* LuAgTe2 in No. 164, selenium-for-tellurium substitution (Se_Te), 1 in every 18 substituted: HSE06 substitution energy -0.56 eV
* KCu2NbSe4 in No. 6, arsenic-for-selenium substitution (As_Se) (next to 1 Cu and 1 Nb), 1 in every 16 substituted: r²SCAN substitution energy 2.01 eV